First-principles data

crystal	method	remark	adsorption energy relative to the free atom (negative = bound) [eV]
single Co adatom on the Cu_0.75Zn_0.25 top layer of Cu(111)	DFT-PBEsol	the same calculation in r2SCAN+rVV10 missed its lab check on metal adatoms; the added element's arrangement is assumed	-3.379